Computed values

RuHCl3 + SiH4 → RuH2Cl2 + SiH3Cl (gas-phase ligand exchange) by ωB97X-D3(BJ) (remark: a ground state's spin is unsure; spin-contaminated) -> activation entropy at 298 K and 1 bar (from separated reactants, singlet path) -149.2 J/(mol K), zero-point contribution to the activation enthalpy (from separated reactants, singlet path) 8.2 kJ/mol